Calculated properties

Crystal & Symmetry & Theory & Volume [Å^3/atom] \\
\hline
Ta4C5 & I4/m & PBE & 12.1 \\